DFT results

1. gas-phase reaction of Co(CO)₂(NO) with CH₄ giving the oxidative-addition product CoH(CH₃)(CO)₂(NO): PBE0-D3(BJ)//ωB97X-D3(BJ) (remark: the same calculation in ωB97M-V missed its lab check on transition metals' reaction enthalpies; spin-contaminated; a species has a lower, rearranged form; the path may end in a higher isomer of the product) molar reaction enthalpy ΔrH at T = 298 K 91.6 kJ/mol
2. gas-phase reaction SiH(NMe2)3 + H2O → Si(NMe2)3(OH) + H2: ωB97M-V//PBE0-D3(BJ) ΔH(298 K) of reaction -104.6 kJ/mol, Gibbs energy change on reaction at 298 K and 1 bar -97 kJ/mol, Gibbs energy change on reaction at 500 K and 1 bar -92 kJ/mol, Gibbs energy change on reaction at 700 K and 1 bar -88 kJ/mol
3. the gas-phase reaction SiCl2I2 → SiCl2 + I2: rev-vdW-DF2//PBE0-D3(BJ) (remark: not checked against measurements) enthalpy change for the reaction at 298 K 250.4 kJ/mol
4. ligand-exchange pathway from MoO₂Cl₂ + BH₃ to MoH(O)₂Cl + BH₂Cl in the gas phase: ωB97M-V//ωB97X-D3(BJ) (remark: not checked against measurements) molar reaction enthalpy ΔrH at T = 298 K 21.5 kJ/mol, free enthalpy of reaction ΔrG at 100 °C and 1 bar 13.0 kJ/mol, free enthalpy of reaction ΔrG at 200 °C and 1 bar 10.7 kJ/mol, free enthalpy of reaction ΔrG at 300 °C and 1 bar 8.6 kJ/mol, free enthalpy of reaction ΔrG at 400 °C and 1 bar 6.4 kJ/mol
5. the gas-phase reaction Ir(thd)(cod) + NH3 → Ir(NH2)(cod) + Hthd, cod: 1,5-cyclooctadiene, thd: 2,2,6,6-tetramethyl-3,5-heptanedionato: PBE0-D3(BJ) (remark: not checked against measurements; a species has a lower, rearranged form) ΔH(298 K) of reaction 170.9 kJ/mol, reaction entropy at 298 K and 1 bar 65 J/(mol K)
6. the gas-phase reaction PH2F → PH + HF: ωB97M-V//PBE0-D3(BJ) (remark: not checked against measurements) ΔH(298 K) of reaction 231.7 kJ/mol, Gibbs energy change on reaction at 298 K and 1 bar 194 kJ/mol, Gibbs energy change on reaction at 500 K and 1 bar 168 kJ/mol, Gibbs energy change on reaction at 700 K and 1 bar 141 kJ/mol
7. gas-phase reaction CoCp2 + Si(OH)4 → Co(OSi(OH)3)Cp + CpH, second reactant: a molecular model of a silanol, in a model with no Si-H; surface modeled: silica: PW6B95-D3(BJ)//ωB97X-D3(BJ) (remark: not checked against measurements) molar reaction enthalpy ΔrH at T = 298 K 74.0 kJ/mol
8. gas-phase reaction CHCCHCCHCHO → CHCCHCCH + HCO: RPBE//PBE0-D3(BJ) (remark: not checked against measurements) enthalpy change for the reaction at 298 K 266.0 kJ/mol
9. gas-phase reaction Ti(C5Me5)(OMe)3 + HF → TiF(OMe)3 + C5Me5H: ωB97M-V//PBE0-D3(BJ) (remark: not checked against measurements) ΔH(298 K) of reaction -38.8 kJ/mol, Gibbs energy change on reaction at 298 K and 1 bar -56 kJ/mol, Gibbs energy change on reaction at 500 K and 1 bar -67 kJ/mol, Gibbs energy change on reaction at 700 K and 1 bar -77 kJ/mol
10. gas-phase reaction MoOCl4 + Si(OH)(CH3)(OSiH3)2 → MoO(OSi(CH3)(OSiH3)2)Cl3 + HCl, second reactant: a molecular model of a silanol beside a methyl; surface modeled: a low-k organosilicate: r²SCAN-D4//ωB97X-D3(BJ) (remark: not checked against measurements; the new group bends back onto the metal, which a surface may not allow) molar reaction enthalpy ΔrH at T = 298 K -33.2 kJ/mol
11. gas-phase reaction ZrCp(OiPr)3 → ZrCpH(OiPr)2 + Me2CO: ωB97M-V//PBE0-D3(BJ) (remark: not checked against measurements) ΔH(298 K) of reaction 201.9 kJ/mol, Gibbs energy change on reaction at 298 K and 1 bar 151 kJ/mol, Gibbs energy change on reaction at 500 K and 1 bar 115 kJ/mol, Gibbs energy change on reaction at 700 K and 1 bar 79 kJ/mol
12. the gas-phase reaction Sn(OEt)4 + H2O → Sn(OH)(OEt)3 + EtOH: ωB97M(2)//PBE0-D3(BJ) (remark: not checked against measurements) ΔH(298 K) of reaction 6.2 kJ/mol
13. gas-phase reaction cyclo[CH(CH(CH3)2)CH2CH2CH(CH3)CH2CH2] → cyclo[CH(CH(CH3)2)CH2CH2CH(CH3)CHCH] + H2: rev-vdW-DF2//PBE0-D3(BJ) (remark: not checked against measurements) enthalpy change for the reaction at 298 K 102.5 kJ/mol
14. the gas-phase oxidative addition RhCp + NH3 → RhH(NH2)Cp: PW6B95-D3(BJ)//ωB97X-D3(BJ) (remark: the same calculation in ωB97M-V missed its lab check on transition metals' reaction enthalpies) molar reaction enthalpy ΔrH at T = 298 K -108.0 kJ/mol
15. gas-phase reaction cyclo[C(CH2CH3)(SiCl3)CHCHCHCH] → cyclo[C(CHCH3)CHCHCHCH] + SiHCl3: ωB97M-V//PBE0-D3(BJ) (remark: not checked against measurements) enthalpy change for the reaction at 298 K 124.5 kJ/mol
16. the gas-phase reaction WF5 + NH3 → WF4(NH2) + HF: CCSD(T)//PBE0-D3(BJ) (remark: not checked against measurements) ΔH(298 K) of reaction -28.3 kJ/mol